Calculated properties

1. MgCo<sub>2</sub>BiO<sub>6</sub> (R3), Co<sub>Mg</sub>[0], calculated in a cell of 40 atoms: HISS total spin magnetic moment of the cell 7 μ_B, highest spin magnetic moment among all atomic sites 2.722 μ_B
2. Tl3VSe4 (I-43m), Cl substituting for Se, 1 in 16: r2SCAN total spin magnetic moment of the cell 1.001 μ_B, highest spin magnetic moment among all atomic sites 1.210 μ_B
3. KMgCuS<sub>2</sub> (P2/c), Cu<sub>Mg</sub>[0], calculated in a cell of 40 atoms: r2SCAN total spin magnetic moment of the cell 1 μ_B, highest spin magnetic moment among all atomic sites 0.342 μ_B
4. Na<sub>2</sub>Ga<sub>2</sub>GeS<sub>6</sub> (Fdd2), V<sub>Ga</sub>[0], calculated in a cell of 44 atoms: PBEsol total spin magnetic moment of the cell 1 μ_B, highest spin magnetic moment among all atomic sites 0.333 μ_B
5. BeZn<sub>3</sub>S<sub>2</sub>Se<sub>2</sub> (Cmm2), V<sub>Zn</sub>[0] (site 2 of 2), calculated in a cell of 32 atoms: vdW-DF2 (remark: doubtful: the moment doesn't fit the electron count, so bands are partly filled on this k-mesh) total spin magnetic moment of the cell 0.796 μ_B, highest spin magnetic moment among all atomic sites 0.117 μ_B
6. Ga<sub>3</sub>Al<sub>2</sub>N<sub>2</sub>P<sub>3</sub> (Cm), V<sub>Ga</sub>[0] (site 2 of 3), calculated in a cell of 30 atoms: mTASK (remark: doubtful: the moment doesn't fit the electron count, so bands are partly filled on this k-mesh) total spin magnetic moment of the cell 1.593 μ_B, highest spin magnetic moment among all atomic sites 0.405 μ_B
7. Hg2NBr (P63/mmc), Te substituting for Br (6-fold site), 1 in 8: HSE06 (remark: doubtful) total spin magnetic moment of the cell 0.500 μ_B, highest spin magnetic moment among all atomic sites 0.232 μ_B
8. Eu2H3Cl (P-3m1), Se substituting for Cl, 1 in 4: PBEsol total spin magnetic moment of the cell 55 μ_B, highest spin magnetic moment among all atomic sites 6.601 μ_B
9. ScBi<sub>2</sub>AlO<sub>6</sub> (P2<sub>1</sub>/c), Pb<sub>Bi</sub>, sublattice concentration 1/8: PBEsol total spin magnetic moment of the cell 0.947 μ_B, highest spin magnetic moment among all atomic sites 0.141 μ_B
10. Ba<sub>2</sub>BiInSe<sub>5</sub> (Cmc2<sub>1</sub>), Ti<sub>Bi</sub>, 16.7% Ti substitution: PBEsol (remark: doubtful: the moment doesn't fit the electron count, so bands are partly filled on this k-mesh) total spin magnetic moment of the cell 0.750 μ_B, highest spin magnetic moment among all atomic sites 0.539 μ_B
11. GaAl<sub>3</sub>P<sub>3</sub>As (Pm), V<sub>As</sub>[0], calculated in a cell of 32 atoms: PBEsol (remark: doubtful) total spin magnetic moment of the cell 0.385 μ_B, highest spin magnetic moment among all atomic sites 0.055 μ_B
12. CuBC<sub>4</sub>N<sub>4</sub> (P-43m), Se<sub>N</sub>, sublattice concentration 1/16: r2SCAN+D3(BJ)-ATM total spin magnetic moment of the cell 1 μ_B, highest spin magnetic moment among all atomic sites 0.398 μ_B
13. BiTaO<sub>4</sub> (P-1), Nb<sub>Bi</sub> (site 1 of 2), sublattice concentration 1/4: TASK total spin magnetic moment of the cell 2 μ_B
14. Ba2P7Br (P21/m), Ge substituting for P (site 5 of 5), 1 in 28: TASK total spin magnetic moment of the cell 1 μ_B, highest spin magnetic moment among all atomic sites 0.172 μ_B
15. RhSi<sub>3</sub>As<sub>2</sub> (P1), Fe<sub>Rh</sub> (site 2 of 2), sublattice concentration 1/6: PBEsol (remark: doubtful) total spin magnetic moment of the cell 0.318 μ_B, highest spin magnetic moment among all atomic sites 0.157 μ_B
16. KAg<sub>3</sub>ZrSe<sub>4</sub> (P-43m), Cd<sub>Ag</sub>, 8.33% Cd substitution: LDA (remark: doubtful) total spin magnetic moment of the cell 0.026 μ_B, highest spin magnetic moment among all atomic sites 0.003 μ_B